Computed values

Calculations on the reaction Ru(EtCp)2* + O* → Ru(EtCp)* + cyclo[C(CH2CH3)(O)CHCHCHCH]* on Ru(0001) with harmonic transition-state theory on RPBE//rev-vdW-DF2 (remark: the path may rise further; only an estimate, as no saddle converged) yield a log10 of the site-normalized forward rate constant in s⁻¹ at unit coverages, 200 °C of 0.8, a log10 of the site-normalized forward rate constant in s⁻¹ at unit coverages, 300 °C of 2.9, a log10 of the site-normalized forward rate constant in s⁻¹ at unit coverages, 400 °C of 4.3 and a log10 of the reverse reaction rate per site in s⁻¹ at unit coverages and 300 °C of 0.1.
With harmonic transition-state theory on rev-vdW-DF2, we obtain for the reaction Al(CH3CH(CH2)CH3)3Cl* + Cu* → Al(CH3CH(CH2)CH3)2Cl* + Cu(CH3CH(CH2)CH3)* on Al-terminated θ-CuAl2(001) (remark: this method missed its lab check on barriers; the surface itself rearranges; the saddle is only one stage's, and another may be higher; DFT didn't follow the whole path; the saddle is mainly another motion than the bond's breaking) a log10 of the site-normalized forward rate constant in s⁻¹ at unit coverages, 200 °C of 8.6, a log10 of the site-normalized forward rate constant in s⁻¹ at unit coverages, 300 °C of 9.4 and a log10 of the site-normalized forward rate constant in s⁻¹ at unit coverages, 400 °C of 10.0.
With harmonic transition-state theory on r2SCAN+rVV10//rev-vdW-DF2, we obtain for the reaction NH3* + Cl* → NH2* + HCl* on Rh(111) precovered with 4.0 Cl per nm² (1.01 nm² cell) (remark: the same calculation in rev-vdW-DF2 missed its lab check on clean surfaces' barriers; only an estimate, as no saddle converged; the slab's lower magnetic state isn't used) a log10 of the site-normalized forward rate constant in s⁻¹ at unit coverages, 200 °C of -4.7, a log10 of the site-normalized forward rate constant in s⁻¹ at unit coverages, 300 °C of -1.6 and a log10 of the site-normalized forward rate constant in s⁻¹ at unit coverages, 400 °C of 0.5.
With harmonic transition-state theory on optB88-vdW//rev-vdW-DF2, we obtain for SiCl2* → SiCl* + Cl* on the Si-terminated NbSi2(10-12) surface (remark: the same calculation in rev-vdW-DF2 missed its lab check on barriers) a log10 of the forward rate constant in s⁻¹ at 200 °C of 9.1, a log10 of the forward rate constant in s⁻¹ at 300 °C of 9.7, a log10 of the forward rate constant in s⁻¹ at 400 °C of 10.1, a log10 of the reverse reaction rate per site in s⁻¹ at unit coverages and 300 °C of 3.7 and a log10 of the reactive sticking coefficient at 300 °C of 0.0.
With harmonic transition-state theory on RPBE//rev-vdW-DF2, we obtain for the reaction CHCHCCHO* → CHCHCCO* + H* on Cu(111) a log10 of the forward rate constant in s⁻¹ at 200 °C of 5.9, a log10 of the forward rate constant in s⁻¹ at 300 °C of 7.3, a log10 of the forward rate constant in s⁻¹ at 400 °C of 8.3 and a log10 of the reverse reaction rate per site in s⁻¹ at unit coverages and 300 °C of 7.4.
With harmonic transition-state theory on r2SCAN+rVV10//rev-vdW-DF2, we obtain for the reaction Ir(acac)2* → Ir(CH3C(O)CC(CH3)O)(acac)* + H* on Ir(211) (acac: acetylacetonate) (remark: the same calculation in rev-vdW-DF2 missed its lab check on barriers) a log10 of the forward rate constant in s⁻¹ at 200 °C of 7.5, a log10 of the forward rate constant in s⁻¹ at 300 °C of 8.6, a log10 of the forward rate constant in s⁻¹ at 400 °C of 9.3 and a log10 of the reverse reaction rate per site in s⁻¹ at unit coverages and 300 °C of 1.0.
With harmonic transition-state theory on r2SCAN+rVV10//rev-vdW-DF2, we obtain for the reaction Ru(EtCp)* + H* → Ru* + EtCpH* on Al-terminated RuAl(100) (EtCpH: 1-ethylcyclopentadiene) (remark: the same calculation in rev-vdW-DF2 missed its lab check on barriers; the saddle is only one stage's, and another may be higher; a much lower path may exist; DFT didn't follow the whole path) a log10 of the site-normalized forward rate constant in s⁻¹ at unit coverages, 200 °C of -15.5, a log10 of the site-normalized forward rate constant in s⁻¹ at unit coverages, 300 °C of -10.5, a log10 of the site-normalized forward rate constant in s⁻¹ at unit coverages, 400 °C of -6.9 and a log10 of the reverse reaction rate per site in s⁻¹ at unit coverages and 300 °C of 6.8.
With harmonic transition-state theory on r2SCAN+rVV10//rev-vdW-DF2, we obtain for the reaction SiBr2Cl* → SiBrCl* + Br* on Si-terminated TiSi(210) (axes b < c < a) (remark: the same calculation in rev-vdW-DF2 missed its lab check on barriers) a log10 of the forward rate constant in s⁻¹ at 200 °C of 11.5, a log10 of the forward rate constant in s⁻¹ at 300 °C of 11.7, a log10 of the forward rate constant in s⁻¹ at 400 °C of 11.8 and a log10 of the reverse reaction rate per site in s⁻¹ at unit coverages and 300 °C of 10.7.
With harmonic transition-state theory on rev-vdW-DF2, we obtain for the reaction Co(iPr-dad)2* → Co(iPr-dad)* + iPr-dad* on Si-terminated CoSi2(111) precovered with 4.0 I per nm² (1.49 nm² cell, iPr-dad: 1,4-diisopropyl-1,4-diazabutadiene) (remark: this method missed its lab check on clean surfaces' barriers; the path may rise further; only an estimate, as no saddle converged; may be too fast, as any rise to the separated fragments isn't counted) a log10 of the forward rate constant in s⁻¹ at 200 °C of -5.8, a log10 of the forward rate constant in s⁻¹ at 300 °C of -2.6, a log10 of the forward rate constant in s⁻¹ at 400 °C of -0.3 and a decadic logarithm of the reactive sticking coefficient at 300 °C in the absence of blocking by the layer of -13.3.
Calculations on conversion of the ring species cyclo[C(CH2CH3)CHCH(O)CHCHCH]* to cyclo[C(CHCH3)CHCH(O)CHCHCH]* with release of H* onto Mo(111) with harmonic transition-state theory on optB88-vdW//rev-vdW-DF2 (remark: the same calculation in rev-vdW-DF2 missed its lab check on barriers) yield a log10 of the forward rate constant in s⁻¹ at 200 °C of 11.6, a log10 of the forward rate constant in s⁻¹ at 300 °C of 11.8, a log10 of the forward rate constant in s⁻¹ at 400 °C of 12.0 and a log10 of the reverse reaction rate per site in s⁻¹ at unit coverages and 300 °C of 7.5.
With harmonic transition-state theory on RPBE//rev-vdW-DF2, we obtain for the elementary step CH3NH2* → CH3NH* + H* on the Ni-terminated (100) surface of δ-Ni2Si (axes b < a < c) a log10 of the forward rate constant in s⁻¹ at 200 °C of -3.3, a log10 of the forward rate constant in s⁻¹ at 300 °C of -0.5, a log10 of the forward rate constant in s⁻¹ at 400 °C of 1.4, a log10 of the reverse reaction rate per site in s⁻¹ at unit coverages and 300 °C of 2.1 and a log10 of the reactive sticking coefficient at 300 °C of -10.1.
Calculations on scission of surface-bound CNH into surface-bound NH and a carbon adatom on the Al/Co termination of CoAl(110) with harmonic transition-state theory on rev-vdW-DF2 (remark: this method missed its lab check on barriers) yield a log10 of the forward rate constant in s⁻¹ at 200 °C of 0.1, a log10 of the forward rate constant in s⁻¹ at 300 °C of 2.2, a log10 of the forward rate constant in s⁻¹ at 400 °C of 3.6 and a log10 of the reverse reaction rate per site in s⁻¹ at unit coverages and 300 °C of 1.2.